Computed values

hydroxylated α-cristobalite SiO2(101) (single silanols, 4.9 OH/nm²), Mn atom (in HMnO; bonded to O, and to 2 O of the surface) of the adsorbed product of the step O-Mn(EtCp)* + H2O → O-Mn(OH)* + EtCpH (earlier: Mn(EtCp)2 binds at O-H and loses EtCp as EtCpH), coverage 0.61 per nm² | r²SCAN on r²SCAN+rVV10 geometries (remark: the product may have lower forms; less sure, as electrons probably drifted into a level that the hole pulls down) | Bader charge of Mn (with the core hole, counting its charge) 1.71 e | local spin moment of Mn (with the core hole) 3.81 μB | adsorbate's gain of Bader electrons with the core hole (which overstates the charge transfer) 0.54